DFT results

| formula | symmetry | system | method | electron affinity [eV] | experiment |
|---|---|---|---|---|---|
| Ga₂AlAs₃(0 1 0) slab | Imm2 | slab thickness = 18.1 Å | PBE+D3(BJ) | 4.17 | - |
| α-SnS | Pnma | free-standing 2D crystal, layer number N = 1 | HSE06@PBE | 2.81 | SnS (Pnma): electron affinity = 3.65 eV (single crystal, 300 K, XPS and IPES) |
| WTe2 | - | sheet | PBEsol | 3.55 | - |
| ordered Cd₀.₅Zn₀.₅Te(11-20) slab | P3m1 | slab thickness = 8.8 Å | PBEsol | 3.55 | - |